First-principles data

vdW-DF-cx predicts that Co2NiPtTi2W2 (No. 65) (biaxial ε_∥ = +1%, (001) plane) has a D(E) averaged from about 0.2 eV below to about 0.2 eV above E_F of 0.955 states/eV per atom.

v2-sregTM predicts that β-OPb (No. 57) has a conduction-band effective mass of 0.34 mₑ.

HSE predicts that AgNaS4SnZn (No. 82) (biaxial ε_∥ = +2%, (100) plane) has a computed VBM–CBM gap of 2.0 eV.

r²SCAN gives As2Ga3P (No. 119) a Debye temperature from elastic constants of 379.3 K.

GGA-PBEsol gives C4H7BrINTe2 (No. 9) (at p = 3 GPa) a hole conductivity effective mass (directional harmonic mean) of 2.129 mₑ.

PET-OMat-S (machine-learned potential) gives Al2Fe3Ge (No. 164) (remark: without LO-TO splitting) a maximum zone-center phonon frequency (no LO-TO splitting) of 366 cm⁻¹.

HSE gives AuBiGe4Sb4 (No. 3) (at p = 3 GPa) a D(E) averaged from about 0.2 eV below to about 0.2 eV above E_F of 0.386 states/eV per atom.

GGA-PBEsol predicts that CaGeLa2O6 (No. 148) has a conduction-band effective mass of 1.50 mₑ.

TM predicts that CdMg3Se3Te3Zn2 (No. 8) has a computed E_g^dir of 1.599 eV.

HSE predicts that AuVF6 (R-3) has an average volume per atom of 16 Å^3/atom.

SG4 gives NbNi3 (Pmmn) (-3% uniaxial strain along [100]) a D(E) averaged from about 0.2 eV below to about 0.2 eV above E_F of 0.643 states/eV per atom, a total energy per atom referenced to zero strain of 11.29 meV atom⁻¹ and a uniaxial stress σ (positive in tension) of -9.670 GPa.

MACE-MPA-0 (machine-learned potential) gives Cd2MgO5Zn2 (No. 21) an average volume per atom of 14 Å^3/atom.

r²SCAN gives BaRh3Zn2 (P6/mmm) (-1.2% biaxial strain in the (0001) plane) a strain perpendicular to the (0001) plane of 0.940 %.

r2SCAN+D3(BJ) gives Bi2OS2 (No. 129) (biaxial ε_∥ = -1.5%, (001) plane) a hole conductivity effective mass (directional harmonic mean) of 0.195 mₑ, a total energy per atom referenced to zero strain of 6.421 meV atom⁻¹ and a ⟨σ_∥⟩ (tension positive) of -3.080 GPa.

GGA-PBEsol predicts that ScAgCr2O8 (I-4m2) has a hole conductivity effective mass (directional harmonic mean) of 2.062 mₑ.

DFT-LDA predicts that Mn3SnGe2 (P6/mmm) has a net spin moment of 0.9 μB/atom.